Calculations on IrO₄Pd (P2/m, monoclinic) with r²SCAN yield a bulk modulus of 200 GPa.